We ran HSE06 on r2SCAN geometries on a Zn atom (neighbours O at 1.89, 1.91, 1.99 and 2.14 Å; nearest metal Zn at 2.83 Å; 2.48 Å from the defect) at an O vacancy (charge +2; the missing O was bonded to 1 In and 2 Zn; nearest metals In at 2.2 Å, Zn at 2.4 Å, Zn at 2.5 Å, Ga at 2.7 Å and Ga at 2.8 Å) in InGaZnO4 with an amorphous structure (remark: such values missed their lab check; a learned potential made the glass) and found that its ⁶⁷Zn quadrupolar coupling constant C_Q is 28.6 MHz and its asymmetry parameter of the nuclear quadrupole interaction is 0.27.